Crystal  Symmetry  Case  Method  Remark  Result
AlN  -  C_N-Ti_Al, charge -1, spin 1/2, about Cs symmetry, nucleus: Al with 3 N at 1.91 to 1.92 Å and 1 C at 1.92 Å, 3.0 Å from the atom with the most spin  hybrid DFT (HSE06)  -  ²⁷Al quadrupolar coupling constant -5.40 MHz; η_Q 0.06; spin-up minus spin-down electron count in the atom's Voronoi cell -0.001 electrons; spin-up minus spin-down s occupation in the atom's PAW sphere -0.001 electrons; net p-electron spin within the atom's projector augmented-wave sphere -0.001 electrons; d-orbital spin population in the atom's PAW sphere -0.001 electrons
α-Al2O3  R-3c  Ni_i center, charge +1, spin 1/2, about Ci symmetry, nucleus: Al with 6 O at 1.84 to 1.99 Å, 3.68 Å from the atom with the most spin, mean of 2 alike  r2SCAN on HSE06 geometries  the sign means little, as η is near 1  ²⁷Al quadrupolar coupling constant 2.08 MHz